{"compound": "4H-SiC", "space_group": "P6₃mc", "system": "complex of an oxygen-on-carbon substitution and a silicon vacancy (OC–VSi), 4H polytype, charge +1, spin 3/2, on the hexagonal site of C and the quasi-cubic site of Si, about Cs symmetry, nucleus: C with 4 Si at 1.88 to 1.90 Å, 2.9 Å from the atom with the most spin, mean of 4 alike", "method": "HSE06", "remark": "a state with opposed spins is lower; not HSE06's ground state", "¹³C hyperfine tensor eigenvalue with the smallest absolute value [MHz]": 5.31, "¹³C hyperfine tensor eigenvalue with the second-largest absolute value [MHz]": 5.42, "principal ¹³C hyperfine coupling constant of largest magnitude [MHz]": 10.2, "part of the ¹³C hyperfine constant a_iso due to core-electron spin polarization [MHz]": -1.54}